Compound, System, Method, Effective coordination number (ECN) of Ce, "d_mean(Ce), bond length [Å]", Effective coordination number (ECN) of Zr, "d_mean(Zr), bond length [Å]", Effective coordination number (ECN) of O, "d_mean(O), bond length [Å]"
Ce-alloyed polar Pca2₁ ZrO2 with Ce on 12.5% of cation sites, "0% biaxial strain relative to the polar phase's (001) plane, lowest-energy orientation for this phase, one Zr28Ce4O64 SQS cell", r2SCAN+rVV10, 6.8, 2.273, 6.7, 2.150, 3.4, 2.160